Calculated properties

With DFT-PBEsol, we obtain for rutile-type zirconium oxide (P4₂/mnm) (at 2 gigapascals) a calculated energy gap of 3.62 eV. As measured, ZrO2 (phase not stated) at ambient pressure has a band gap of 5.8 eV (indirect).
With sX-LDA, we obtain for AlB₂N₂P (I-4m2) (under uniaxial strain of +3% in the [110] direction, other dimensions fixed) a calculated energy gap of 1.74 eV.
With SG4, we obtain for RhMgBa₂ (R3m) a calculated energy gap of 0.00 eV.
Calculations on Zn₃Mg₃S₂Te₄ (P1) with GW (G0W0@r²SCAN) yield a calculated energy gap of 2.61 eV.
With HSE06+D3(BJ), we obtain for 1T-titanium(IV) sulfide (P-3m1) (+1% strain applied along the [11-20] axis) a calculated energy gap of 0.38 eV. Experiment gives unstrained TiS2 (CdI2 type, P-3m1) a band gap of 0.3 eV (single crystal).
Calculations on Cd4ZnHgSe6 (P1) with revPBE0 yield a calculated energy gap of 1.98 eV.
Calculations on α-quartz GeO2 (P3121) (-3% biaxial strain in the (0001) plane) with DD-RSH-CAM yield a calculated energy gap of 7.88 eV. Experiment gives unstrained GeO2 (hexagonal, quartz type, P3121) a band gap of 6.6 eV.
Calculations on RbYIn2F6 (R3) (at 3 GPa) with DD-RSH-CAM yield a calculated energy gap of 5.28 eV.
Calculations on ZrPt2 (I4/mmm) with DFT-r2SCAN yield a calculated energy gap of 0.00 eV.
With vdW-DF, we obtain for ZrSi2C3 (Imm2) (+3% uniaxial strain along [010]) a calculated energy gap of 0.56 eV.
With DFT-HSE06, we obtain for AgRbSe (P4/nmm) a calculated energy gap of 1.39 eV.
Calculations on AuSbO4 (I-4) with HLE16 yield a calculated energy gap of 1.90 eV.
Calculations on AgTiHf (P4/nmm) with HISS+SOC yield a calculated energy gap of 0.00 eV.
With HSE06+D3(BJ), we obtain for Zr₃SSe₅ (P3m1) (at 1 gigapascals) a calculated energy gap of 0.54 eV.
With PBEsol+D3, we obtain for Al4NP3 (P-4m2) (on the lattice of Ga4NP3) a calculated energy gap of 0.94 eV.
With DFT-HSE06, we obtain for SnGeSiO6 (P312) a calculated energy gap of 4.30 eV.